Simulation summary

Task: estimate the r2SCAN result for an O atom (neighbours Zn at 1.97 Å (which has 4 O), Zn at 2.00 Å (4 O), Zn at 2.01 Å (4 O), Zn at 2.03 Å (4 O)) in amorphous In-Ga-Zn oxide (In:Ga:Zn = 1:1:2) (defect-free, quenched sample 3) (remark: not checked against measurements; a learned potential made the glass).
Answer: initial-state O 1s binding-energy shift (relative to its element's mean in the defect-free film) -0.18 eV

Q: What does HSE06 on r²SCAN geometries give for an O atom (bonded to 3 In at 2.02 to 2.15 Å) in a-InGaZnO (In:Ga:Zn = 2:2:1) (defect-free quenched configuration #8) (remark: such values missed their lab check; a learned potential made the glass)?
A: The quadrupole coupling C_Q of ¹⁷O is 7.39 MHz.